Simulation summary

With harmonic transition-state theory on optB88-vdW//rev-vdW-DF2, we obtain for the splitting of surface-bound NH₃ into surface-bound NH₂ and H on the molybdenum (110) surface already carrying 1.7 cyclopentadienyl ligands per square nanometer (1.75 nm² cell) (remark: the same calculation in rev-vdW-DF2 missed its lab check on clean surfaces' barriers) a log10 of the forward rate constant in s⁻¹ at 200 °C of 5.3, a log10 of the forward rate constant in s⁻¹ at 300 °C of 6.5, a log10 of the forward rate constant in s⁻¹ at 400 °C of 7.3 and a log10 of the reverse rate coefficient in s⁻¹ per surface site at 300 °C, for unit coverages of the reacting species of -1.5.
With harmonic transition-state theory on optB88-vdW//rev-vdW-DF2, we obtain for the reaction SiF3CH3* → SiF2CH3* + F* on Si-terminated C54-TiSi2(111) (remark: the same calculation in rev-vdW-DF2 missed its lab check on barriers) a log10 of the forward rate constant in s⁻¹ at 200 °C of 1.5, a log10 of the forward rate constant in s⁻¹ at 300 °C of 3.3, a log10 of the forward rate constant in s⁻¹ at 400 °C of 4.5, a log10 of the reverse rate coefficient in s⁻¹ per surface site at 300 °C, for unit coverages of the reacting species of 5.4 and a log10 of the reactive sticking coefficient at 300 °C of -9.4.